{"compound": "FeSn2", "space_group": "I4/mcm", "system": "(101) surface", "method": "r²SCAN", "surface formation energy [J m-2]": 0.75}
{"compound": "Ca5Nb3O12", "space_group": "P21/c", "system": "(100) surface", "method": "r²SCAN", "surface formation energy [J m-2]": 1.20}
{"compound": "CuReN2(20-23) slab", "space_group": "P63/mmc", "method": "r²SCAN", "remark": "may be polar", "surface formation energy [J m-2]": 2.54}
{"compound": "Ca4P2Te(2 1 1) slab", "space_group": "I-42d", "method": "r²SCAN", "surface formation energy [J m-2]": 0.73}
{"compound": "Cs9TaAs8I6(2 1 0) slab", "space_group": "P4", "method": "r²SCAN+rVV10", "surface formation energy [J m-2]": 0.23}
{"compound": "NaFeS2(1 0 1) slab", "space_group": "I-42d", "method": "r²SCAN", "remark": "perhaps lowered by a distortion", "surface formation energy [J m-2]": 0.68}
{"compound": "ZrSnS3", "space_group": "Pnma", "system": "(102) surface", "method": "r²SCAN", "surface formation energy [J m-2]": 0.15}
{"compound": "TiMn8Ir5(1 5 1) slab", "space_group": "Cmmm", "method": "r²SCAN", "surface formation energy [J m-2]": 2.18}
{"compound": "Cr2TiCN2(01-11) slab", "space_group": "P-3m1", "method": "r²SCAN", "surface formation energy [J m-2]": 2.32}
{"compound": "Zr3O(1 3 2) slab", "space_group": "Cmc21", "method": "GGA-PBEsol", "surface formation energy [J m-2]": 1.99}
{"compound": "LiSiBO4", "space_group": "Pc", "system": "(10-2) surface", "method": "r²SCAN", "surface formation energy [J m-2]": 1.13}
{"compound": "Ni13Pt2(2 -1 0) slab", "space_group": "P-1", "method": "r²SCAN", "surface formation energy [J m-2]": 1.92}
{"compound": "ScZr2NbFe8(10-13) slab", "space_group": "P3m1", "method": "r²SCAN+rVV10", "surface formation energy [J m-2]": 2.69}
{"compound": "TiWMn2", "space_group": "Fm-3m", "system": "(110) surface, no spin", "method": "r²SCAN", "surface formation energy [J m-2]": 3.36}
{"compound": "iron monohydride(3 1 1) slab", "space_group": "Fm-3m", "method": "r²SCAN", "surface formation energy [J m-2]": 1.43}
{"compound": "LiFeAlH6(0001) slab", "space_group": "P31c", "system": "spin polarization neglected", "method": "r²SCAN", "remark": "may be polar", "surface formation energy [J m-2]": 0.70}